Calculated properties

Q: What does r2SCAN give for triclinic AgRh(PO4)2 in P-1, triclinic?
A: The heat of formation is -1.58 eV atom⁻¹.

Task: estimate the r2SCAN result for hexagonal TiCuZn in P-6m2, hexagonal (remark: metallic, and in good metals electrons carry most of the heat).
Answer: Pugh ratio (K/G) 2.77, longitudinal sound velocity vL 5.19 km/s, transverse speed of sound 2.56 km/s, Debye sound velocity vD 2.87 km/s, TD 357 K and lower limit of lattice thermal conductivity 1.0 W m⁻¹ K⁻¹

Task: estimate the r2SCAN result for tetragonal V2Ru5AlB2 in P4/mbm, tetragonal.
Answer: net spin moment 0.00 μB per atom

Q: What does r2SCAN give for trigonal Mg6Pd2Pt in P-3m1, trigonal?
A: The free-carrier plasma frequency is 6.33 eV, the root-mean-square Fermi velocity is 8.96 ×10⁵ m/s, the product of electrical resistivity ρ and carrier mean free path λ is 11.4 ×10⁻¹⁶ Ω m², the lowest free-carrier plasma energy is 6.04 eV, the ħω_p (max) is 6.47 eV and the resistivity scaling figure of merit ρλ for the best axis is 11.0 ×10⁻¹⁶ Ω m².

Q: What does r2SCAN shifted to the HSE06 gap give for Cs3BaMg2F9 in P-3m1?
A: The direct absorption edge (α = 1 μm⁻¹) is 9.02 eV, the calculated absorption onset energy minus bandgap is 0.20 eV, the direct absorption edge (α = 10 μm⁻¹) is 9.67 eV, the direct absorption coefficient at 589 nm is 0.00 per μm and the η_max of an ideal 0.5 μm thick solar cell (direct transitions only) is 0.0 %.

Task: estimate the r2SCAN result for tetragonal YMg2Zn2 in I4/mmm, tetragonal.
Answer: cell volume per atom 20.9 Å^3/atom

Task: estimate the r2SCAN+U result for FeSc2VO6 in P1.
Answer: average partial charge on iron by Bader partitioning 1.48 e, average partial charge on scandium by Bader partitioning 2.10 e, average partial charge on vanadium by Bader partitioning 2.19 e and average partial charge on oxygen by Bader partitioning -1.31 e

Task: estimate the r2SCAN result for monoclinic Ca2Cu7Al3 in P2/m, monoclinic (remark: metallic, and in good metals electrons carry most of the heat).
Answer: electronic contribution to the thermal conductivity at 300 K (Wiedemann–Franz law) 63 W m⁻¹ K⁻¹, Pugh ratio (K/G) 2.02, longitudinal sound velocity vL 5.46 km/s, transverse speed of sound 2.98 km/s, Debye sound velocity vD 3.32 km/s, TD 395 K and lower limit of lattice thermal conductivity 1.0 W m⁻¹ K⁻¹

Q: What does r2SCAN+rVV10 give for Y10NiSb5 in Pmc21?
A: The Sb 5p PDOS per atom integrated over occupied states is 3.8 and the normalized first moment of the occupied Sb 5p projected density of states about EF is -3.17 eV.

Task: estimate the r2SCAN result for hexagonal LiErGe in P-62m, hexagonal.
Answer: 400–700 nm absorption cross section per volume of a sphere in water in the small-particle limit 11 μm²/μm³ and 700–1350 nm absorption cross section per volume of a sphere in water in the small-particle limit 3.1 μm²/μm³

Task: estimate the r2SCAN+U result for monoclinic AgW(PO4)2 in C2/m, monoclinic.
Answer: stiffness coefficient c44 14.6 GPa, stiffness coefficient c55 46.2 GPa, stiffness coefficient c66 33.6 GPa, stiffness coefficient c15 39.0 GPa, stiffness coefficient c25 26.6 GPa and stiffness coefficient c35 32.6 GPa

Task: estimate the HSE06 result for Rb2K2SI2 in I4/mmm.
Answer: calculated minimum direct band gap 2.40 eV, calculated band gap with SOC 2.37 eV and calculated minimum direct band gap with spin-orbit coupling 2.37 eV

Q: What does r2SCAN+U+rVV10 give for monoclinic Tl2MnBr4 in P2_1/m, monoclinic?
A: The b-axis hole mass mh,b is 1.1 mₑ, the mh* (18° from c*) is 2.6 mₑ and the effective hole mass along a direction 18° from the a axis is 14 mₑ.

Q: What does r2SCAN give for orthorhombic MoMn2Ir in Imm2, orthorhombic?
A: The Mo-projected spin moment magnitude from a calculation with spin-orbit coupling is 0.86 Bohr magnetons, the Mn-projected spin moment magnitude from a calculation with spin-orbit coupling is 3.40 Bohr magnetons and the Ir-projected spin moment magnitude from a calculation with spin-orbit coupling is 0.14 Bohr magnetons.

Task: estimate the r2SCAN result for monoclinic KCN4HO5 in Cc, monoclinic.
Answer: average partial charge on potassium by Bader partitioning 0.90 e, average partial charge on carbon by Bader partitioning 1.93 e, average partial charge on nitrogen by Bader partitioning -0.01 e, average partial charge on hydrogen by Bader partitioning 0.53 e and average partial charge on oxygen by Bader partitioning -0.66 e

Task: estimate the r2SCAN result for tetragonal Zr4MnIr3 in I4/mmm, tetragonal.
Answer: average partial charge on zirconium by Bader partitioning 1.57 e, average partial charge on manganese by Bader partitioning -0.19 e and average partial charge on iridium by Bader partitioning -2.03 e

Task: estimate the r2SCAN result for hexagonal Ca2Pt7Al12 in P-6, hexagonal.
Answer: bulk modulus B0 129 GPa

Task: estimate the r2SCAN result for Y2HfRh2 in P4/mbm.
Answer: Fermi-level DOS including spin-orbit effects 0.74 per eV per atom and cohesive energy with SOC 5.63 eV atom⁻¹

Task: estimate the r2SCAN result for orthorhombic V5Rh6Ge in Immm, orthorhombic.
Answer: 3d-projected local density of states at the Fermi level per eV per vanadium atom 0.52, 4d-projected local density of states at the Fermi level per eV per rhodium atom 0.19, 4s-projected local density of states at the Fermi level per eV per germanium atom 0.017 and 4p-projected local density of states at the Fermi level per eV per germanium atom 0.072

Task: estimate the r2SCAN result for hexagonal LaNi2Pd3 in P6/mmm, hexagonal.
Answer: cell volume per atom 16.8 Å^3/atom

Q: What does r2SCAN+rVV10 give for orthorhombic CsHoZnTe3 in Cmcm, orthorhombic?
A: The band center ε_5s − E_VBM of occupied Te states is -10.66 eV, the Te 5p PDOS per atom integrated over occupied states is 4.9 and the band center ε_5p − E_VBM of occupied Te states is -1.97 eV.

Q: What does r2SCAN give for orthorhombic Hf3PdPt2ZnIn2 in Amm2, orthorhombic?
A: The stiffness coefficient c11 is 197 GPa, the stiffness coefficient c12 is 106 GPa, the stiffness coefficient c13 is 121 GPa, the stiffness coefficient c22 is 251 GPa, the stiffness coefficient c23 is 114 GPa and the stiffness coefficient c33 is 256 GPa.

Q: What does r2SCAN give for Mg3Cu2 in R-3?
A: The heat of formation is -0.01 eV atom⁻¹.

Task: estimate the r2SCAN result for monoclinic Cu5Sn in C2/m, monoclinic.
Answer: g(EF) 0.28 per eV per atom